Computed values

formula, case, theory, remark, result
Ruddlesden-Popper Ba4Hf3O10, "(001) film at -2% biaxial strain, space group Cmce", PBEsol, not checked against measurements, "lowest optical phonon frequency at q = 0 (34-atom cell, no non-analytic correction) 51 1/cm; highest Γ-point optical phonon frequency (34-atom cell, without LO-TO splitting) 852 1/cm"
anatase-phase TiO₂/HfO₂ superlattice with (100) interfaces, "period: 3 + 1 cation planes, stress: zero, space group: P21/m", PBEsol, not checked against measurements, "lowest optical phonon frequency at q = 0 (48-atom cell, no non-analytic correction) 40 1/cm; highest Γ-point optical phonon frequency (48-atom cell, without LO-TO splitting) 861 1/cm"
rutile TiO₂ with 2 Ti replaced by La and 1 by W in a supercell of 16 formula units, "lowest-energy configuration found, zero stress, space group P1", PBEsol, not checked against measurements; the rutile cell is partly reconstructed; the rutile cell can't hold a distortion that may lower it, "lowest optical phonon frequency at q = 0 (48-atom cell, no non-analytic correction) 48 1/cm; highest Γ-point optical phonon frequency (48-atom cell, without LO-TO splitting) 911 1/cm"
Ruddlesden-Popper Sr₅Ti₄O₁₃ supercell (2 f.u.) in which Ca replaces 1 of the Sr atoms, "P1 crystal, free of mechanical stress", PBEsol, not checked against measurements, "lowest optical phonon frequency at q = 0 (44-atom cell, no non-analytic correction) 34 1/cm; highest Γ-point optical phonon frequency (44-atom cell, without LO-TO splitting) 816 1/cm"
perovskite-phase SrTiO₃ with Pb occupying 4 of the Sr sites in 8 formula units, "SG P42mc, 1 SQS cell, unstressed", PBEsol, not checked against measurements, "lowest optical phonon frequency at q = 0 (40-atom cell, no non-analytic correction) 53 1/cm; highest Γ-point optical phonon frequency (40-atom cell, without LO-TO splitting) 814 1/cm"
rutile TiO₂ with 4 Ti replaced by Zn and 8 by Sb in a supercell of 12 formula units, "minimum-energy configuration among those examined, no residual stress, sp. gr. P42/mnm", PBEsol, not checked against measurements, "lowest optical phonon frequency at q = 0 (36-atom cell, no non-analytic correction) 86 1/cm; highest Γ-point optical phonon frequency (36-atom cell, without LO-TO splitting) 755 1/cm"
perovskite-phase CaTiO₃ with Pb occupying 6 of the Ca sites in 8 formula units, "one quasi-random cell, stress-free, space group Pmm2", PBEsol, not checked against measurements; functionals give different forms of the perovskite cell, "lowest optical phonon frequency at q = 0 (40-atom cell, no non-analytic correction) 53 1/cm; highest Γ-point optical phonon frequency (40-atom cell, without LO-TO splitting) 848 1/cm"
perovskite-phase SrZrO₃ with C occupying 1 of the Zr sites in 8 formula units, "P1 crystal, free of mechanical stress", PBEsol, not checked against measurements, "lowest optical phonon frequency at q = 0 (40-atom cell, no non-analytic correction) 52 1/cm; highest Γ-point optical phonon frequency (40-atom cell, without LO-TO splitting) 1399 1/cm"
perovskite SrZrO₃ with 2 K for Sr and 1 O vacancy per 8 formula units, "min-energy config. found, stress = 0, SG Pm", PBEsol, not checked against measurements, "lowest optical phonon frequency at q = 0 (39-atom cell, no non-analytic correction) 42 1/cm; highest Γ-point optical phonon frequency (39-atom cell, without LO-TO splitting) 827 1/cm"